Task: estimate the RPBE on rescaled PBEsol geometries result for atomic hydrogen adsorbed on the (111) surface of Cu in Fm-3m (H in an hcp hollow at the {100}-microfaceted (A) step of unreconstructed (557), coordinated to 2 terrace Cu and 1 Cu at the base of the step, terrace width 12.4 Å, H spacing 7.6 Å along the step) (remark: not checked against measurements).
Answer: energy relative to the most stable terrace site 0.05 eV